Within r²SCAN+D3(BJ), Nb2Mo3Se10 (space group No. 8) (at 2 gigapascals) is found to have a cell parameter a of 12.60 angstrom, a lattice parameter b of 3.344 angstrom, a lattice parameter c of 14.88 angstrom, a density of 6.952 g cm⁻³, a mean nearest-neighbour (NN) spacing of 2.533 angstrom and a minimum first-shell distance around Mo of 2.509 angstrom.
Within PET-OMAD-S (machine-learned potential), In3AsSb2 (space group No. 164) (-1.6% axial strain in the [0001] direction) is found to have a volume per atom of 25.7 Å3/atom.
VCrCo6 (space group P-6m2) was studied in DFT-PBEsol, where its density of electronic states g(E) within roughly 0.2 eV on either side of the Fermi level equals 0.959 states/eV per atom, its polycrystalline shear modulus in the Voigt-Reuss-Hill approximation equals 157.5 GPa, its aggregate Young's modulus Y (VRH) equals 399.8 GPa, its elastic stiffness constant C11 equals 516.4 GPa, its elastic stiffness constant C12 equals 183.6 GPa and its elastic stiffness constant C13 equals 156.3 GPa.
Pb7S5Se2 (space group No. 12) (+1.5% biaxial strain parallel to (001)) was studied in hybrid DFT (HSE06), where its maximum first-shell bond length around sulfur equals 3.047 angstrom and its εzz (z normal to the (001) plane) equals -1.248 %.
Within SevenNet-0+D3(BJ) (machine-learned potential), BeHg2SeTe2 (space group No. 44) (remark: doubtful: it relaxed to a cell whose proportions differ from the given one's by over 8%) is found to have a volume per atom of 27.6 Å3/atom.
Within DFT-PBEsol, Al2SSe2 (space group Cc) is found to have an electron effective mass m* of 0.22 m₀.
PbBeZnSe3 (space group No. 156) was studied in DFT (r2SCAN), where its orientationally averaged effective hole mass (harmonic average) equals 0.435 m₀.
Y2Ni2O7 (space group No. 227) was studied in DFT (r2SCAN), where its volume per atom equals 10.7 Å3/atom.